Computed values

| Compound | Symmetry | System | measured | Functional | Remark | Result |
|---|---|---|---|---|---|---|
| CaFe2Si2 | I4/mmm | neutral Si vacancy, 25-atom cell | - | PBEsol+DMFT | - | largest lasting moment of a d shell in the paramagnet 1.854 μB; largest instantaneous moment of a d shell 2.330 μB |
| monoclinic La2Pt8P | Cm | neutral Pt vacancy (V(Pt)) (site 5 of 5), 33-atom cell | - | r²SCAN+SOC | - | density of states within about 0.4 eV of the Fermi level 0.456 states/eV per atom |
| cubic PbSiO3 | Pm-3m | - | PbSiO3 (amorphous): Young's modulus 44.08 GPa | MACE-MPA-0 (machine-learned potential) | - | shear modulus (Hill average) 69.78 GPa; Young's modulus (Hill average) 180.8 GPa; elastic constant C11 167.8 GPa; elastic constant C12 137.6 GPa; elastic constant C44 167.1 GPa; Poisson's ratio (Hill average) 0.296 |
| hexagonal Ga5BN6 | P-62m | - | - | rev-vdW-DF2 | - | mean electron mass 0.27 electron masses |
| rhombohedral Na4AgI5 (11-20) | R-3m | 8.9 Å film | - | PBEsol | - | theoretical band gap 2.7 eV |
| beta-Cr2N | P-31m | - | - | LDA | - | density of states within about 0.2 eV of the Fermi level 1.033 states/eV per atom |
| PtFe5 | P-1 | - | - | PBEsol | - | density of states within about 0.4 eV of the Fermi level 0.838 states/eV per atom; spin polarisation near the Fermi level -22.56 %; largest spin moment on one atom 2.707 μB |
| MgLa2P2 | P4/mbm | (100) surface, 11.5 Å film | - | PBEsol | - | density of states within about 0.2 eV of the Fermi level 0.460 states/eV per atom |
| Ta4W3Mo4 | C2/m | neutral W vacancy (next to 3 Mo, 3 Ta and 2 W), 44-atom cell, from the pure elements | - | HSE06 | doubtful: it includes the strain energy of another functional's geometry | defect formation energy 4.6 eV |
| rhombohedral ScMoO2 (10-10) | R-3m | 3.5 Å film | - | HSE06 | - | work function 4.0 eV |
| orthorhombic Ba2Rh3PdSb4 | C222 | Ge dopant on a Sb site (Ge(Sb)) (site 2 of 3), 1 in 12 | - | PET-OMAD-S (machine-learned potential) | - | substitution energy 0.2 eV |
| tetragonal ordered Mg0.8Zn0.2Y (1 0 1) | P4/mmm | 10.8 Å film | - | HSE12 | doubtful: it includes the strain energy of another functional's geometry | surface energy 1.1 J/m² |
| rhombohedral InGa4P2Sb3 | R3m | - | - | MACE-MPA-0 (machine-learned potential) | - | energy of formation -0.2 eV per atom |
| trigonal Ag2CrO2 (10-10) | P-3m1 | 7.6 Å film | - | r2SCAN | - | net moment 0.5 μB per atom |
| tetragonal ordered Si0.5Ge0.5 | P4_122 | - | Si0.5Ge0.5 (alloy, amorphous): optical gap 1.43 eV (film, hydrogenated a-Si,Ge:H, about 50 at.% Ge, magnetron sputtered, Tauc plot) | HISS | - | theoretical band gap 1.2 eV |
| tetragonal PbO2 (1 1 0) | I4/m | 15.9 Å film | - | PBEsol | - | ionization potential 7.7 eV |
| Pt4CuSe8 | R-3m | P substituting for Se (3-fold site), 1 in 16 | - | r2SCAN | - | lattice constant a 7.404 Å; lattice constant c 17.84 Å; mean distance from the doped site to its 3 nearest neighbours 2.410 Å; change in volume per atom -0.740 % |
| orthorhombic Rb3KC4O4 | Amm2 | - | - | PBEsol | - | volume 18 Å³ per atom |
| Au2Cu3 | - | film with its surfaces parallel to the (001) planes, about 15 Å thick | - | PBEsol | - | lattice constant a 2.760 Å; lattice constant b 3.419 Å; mean distance to the nearest neighbour 2.555 Å; height between the outermost atoms 12.67 Å |
| orthorhombic ordered Hg0.4Zn0.6Se | Imm2 | - | - | Stillinger-Weber (force field) | - | lowest optical phonon at the zone centre (negative if imaginary) 43.27 cm⁻¹ |
| hexagonal TiPdGe | P-62m | Sb dopant on a Pd site (Sb(Pd)), 11.1% Sb | - | r2SCAN | - | density of states within about 0.4 eV of the Fermi level 0.649 states/eV per atom |
| Cd3Zn2Se4Te | Cm | neutral Cd vacancy (site 3 of 3), 30-atom cell | - | r2SCAN | - | mean outward shift of the defect site's first shell of neighbours -0.348 Å; largest shift of a host atom 0.394 Å |
| TaCo3 | I4/mmm | (100) surface, 3.6 Å film | - | HISS | - | net moment 1.0 μB per atom |
| Ca2SCl2 | R-3m | Se substituting for S, 1 in 7 | - | r²SCAN+D3(BJ) | - | lattice constant a 4.056 Å; lattice constant c 27.11 Å; mean distance from the doped site to its 6 nearest neighbours 2.917 Å; change in volume per atom 0.739 % |
| triclinic Sn5Ge3Si4 | P1 | - | - | LAK | - | theoretical gap between filled and empty levels 0.000 eV |
| PtTeSe2S2 | P1 | - | - | HSEsol | doubtful: it includes the strain energy of another functional's geometry | energy of mixing from PtTeSe4 and PtTeS4 in the C2/m structure -1.730 meV/atom |
| orthorhombic ordered Sn0.5Ge0.5 (0 0 1) | Pmma | 18.5 Å film, hydrogen-capped | - | HSE06 | doubtful: it includes the strain energy of another functional's geometry | surface energy relative to the bulk and H2 molecules 0.812 J/m² |
| rhombohedral HgGaSbTe (11-20) | R3m | 4.4 Å film | - | PET-OMAD-S (machine-learned potential) | - | surface energy 0.3 J/m² |
| CuMoO4-III | P-1 | Re dopant on a Cu site (Re(Cu)), 1 in 4 | - | r²SCAN+rVV10 | not the ground state; doubtful: it includes the strain energy of another functional's geometry | substitution energy -1.2 eV |
| monoclinic Ag2Cu3Al | P2/m | - | - | HSE06 | doubtful: it includes the strain energy of another functional's geometry | energy of formation 0.0 eV per atom |
| monoclinic HgZn5Se3Te3 | Cm | - | - | HLE17 | - | theoretical widest gap near the Fermi level 1.210 eV; theoretical gap between filled and empty levels 1.210 eV |
| LaCrF6 | Fm-3m | O substituting for F, 1 in 24 | - | PBEsol+U | - | theoretical widest gap near the Fermi level 2.127 eV; theoretical gap between filled and empty levels 0.000 eV |